Computed values

Calculations on iron at an interstitial site in 4H-SiC (space group P6_3mc) (4H polytype, charge 0, spin 1, about C3v symmetry, nucleus: C with 4 Si at 1.88 to 1.89 Å, 4.63 Å from the atom with the most spin, mean of 3 alike) with PBEsol on HSE06 geometries yield a carbon-13 contact hyperfine coupling of 4.63 MHz, a dipolar part of the ¹³C hyperfine interaction, (A∥ − A_iso)/2 of 0.99 MHz and a Voronoi spin population of the atom of 0.017 electrons. Calculations on a titanium substitutional in diamond (C) (charge -1, spin 1/2, about D2d symmetry, nucleus: C with 4 C at 1.52 to 1.54 Å, 5.06 Å from the atom with the most spin, mean of 8 alike) with r²SCAN on HSE06 geometries (remark: in a test radical the isotropic part was over 25% off the all-electron value) yield a carbon-13 contact hyperfine coupling of 3.66 MHz and a dipolar part of the ¹³C hyperfine interaction, (A∥ − A_iso)/2 of 0.06 MHz. With HSE06, we obtain for a fluorine–carbon defect pair (F_O–C_O) in baddeleyite-type HfO2 (charge 0, spin 1/2, on the O site with 4 Hf at a mean 2.20 Å and the O site with 3 Hf at a mean 2.08 Å, about C1 symmetry, nucleus: C with 4 Hf at 2.18 to 2.24 Å, part of the defect and with the most spin) (remark: this charge is never the stable one) a carbon-13 contact hyperfine coupling of 20.7 MHz, a dipolar part of the ¹³C hyperfine interaction, (A∥ − A_iso)/2 of 58.0 MHz, a Voronoi spin population of the atom of 0.683 electrons, a spin-up minus spin-down s occupation in the atom's PAW sphere of 0.014 electrons and a p contribution to the site's PAW-sphere spin magnetisation of 0.335 electrons. With DD-PBE0 on HSE06 geometries, we obtain for a vacancy–carbon defect pair (V_O–C_O) in bixbyite In2O3 (charge +1, spin 1/2, about C1 symmetry, nucleus: C with 4 In at 2.11 to 2.45 Å, part of the defect and with the most spin) (remark: this charge is never the stable one) a carbon-13 contact hyperfine coupling of 64.8 MHz, a dipolar part of the ¹³C hyperfine interaction, (A∥ − A_iso)/2 of 59.7 MHz and a Voronoi spin population of the atom of 0.735 electrons. Calculations on a vacancy–carbon defect pair (V_N–C_N) in beta-Si3N4 (charge +1, spin 1/2, on the N site with 3 Si at a mean 1.74 Å and the N site with 3 Si at a mean 1.74 Å, about C1 symmetry, nucleus: C with 3 Si at 1.82 to 1.85 Å, part of the defect and with the most spin) with r²SCAN on HSE06 geometries (remark: this charge is never the stable one; in a test radical the isotropic part was over 25% off the all-electron value) yield a carbon-13 contact hyperfine coupling of 117 MHz and a dipolar part of the ¹³C hyperfine interaction, (A∥ − A_iso)/2 of 67.2 MHz. With PBEsol on HSE06 geometries, we obtain for C on O's site next to a vacancy of O in beta-Ga2O3 (space group C2/m) (charge +1, spin 1/2, on the O site with 3 Ga at a mean 1.91 Å and the O site with 4 Ga at a mean 2.01 Å, about Cs symmetry, nucleus: C with 3 Ga at 1.91 to 1.94 Å, part of the defect and with the most spin) (remark: this charge is never the stable one) a carbon-13 contact hyperfine coupling of 103 MHz, a dipolar part of the ¹³C hyperfine interaction, (A∥ − A_iso)/2 of 65.1 MHz and a Voronoi spin population of the atom of 0.785 electrons.